First-principles data

When LaScSb (I4/mmm) is calculated with r²SCAN+rVV10, the E(lowest non-FM order) − E(FM) is 6 meV per magnetic atom.
We ran r2SCAN on CeOsPN (P4/nmm) and found that its E(lowest non-FM order) − E(FM) is -11 meV per magnetic atom.